{"formula": "ordered Ga0.4Al0.6As", "case": "(100)-oriented film, thickness ≈ 8 Å, indexed as {110} in the underlying cubic cell, Sb substituted for the outermost As", "xc": "DFT-r2SCAN", "electron affinity (EA) [eV]": 4.0}